First-principles data

## α-magnesium pyrovanadate, (001) facet, top layer O (out of MgVO), then half a layer of O, MgV (out of MgVO) and O, from the bulk band edges
r²SCAN results
E_vac − E_CBM: 4.98 eV

## tetragonal MgHgS2 (No. 115), (001) facet, top layer half a layer of Hg, then S, from the bulk band edges
r²SCAN results
E_vac − E_CBM: 4.67 eV

## BaCuSi2P3 (P21/m), (10-2) surface, ending in BaCu over Si2P, from the bulk band edges
r²SCAN results
E_vac − E_CBM: 3.13 eV

## quadruple perovskite CaCu3Mn4O12 (Im-3), (310) surface, ending in O over CuMn2 (out of Cu2Mn2) and O, from the bulk band edges
r²SCAN results
E_vac − E_CBM: 4.86 eV

## monoclinic silver lanthanum double tungstate (No. 12), (11-1) facet, top layer 2 O, then WO, from the bulk band edges
HSE06 results
E_vac − E_CBM: 2.76 eV

## wilhelmkleinite (ZnFe2(AsO4)2(OH)2), (011) facet, top layer 0.5 H (out of OH), then half a layer of O, half a layer of Zn, half a layer of O, OH0.5 (out of OH), FeO, H, O, O, As, O, O, O, Fe and O, from the bulk band edges
r²SCAN+U results
E_vac − E_CBM: 4.22 eV

## rhombohedral Ba4RhO6 (No. 167), (10-11) facet, top layer Ba, then 2 O, from the bulk band edges
HSE06 results
E_vac − E_CBM: 2.59 eV

## orthorhombic MgNiO3 (No. 62), (010) facet, top layer MgO, then O, from the bulk band edges
r²SCAN+U results
E_vac − E_CBM: 5.44 eV

## tetragonal RbCuO (No. 139), (101) facet, top layer half a layer of Rb, then O, from the bulk band edges
r²SCAN results
E_vac − E_CBM: 0.40 eV

## triclinic CaAg2F6 (No. 2), (1-10) facet, top layer F, then F, F and CaAg2, from the bulk band edges
HSE06 results
E_vac − E_CBM: 6.31 eV

## GeV4S8 (I-4m2), (110) surface, ending in 2 S over 2 S and 2 V, from the bulk band edges
HSE06 results
E_vac − E_CBM: 4.90 eV

## α-Ca(BH4)2 (Fddd), (011) surface, ending in H over B, 3 H and Ca, from the bulk band edges
HSE06 results
E_vac − E_CBM: 2.62 eV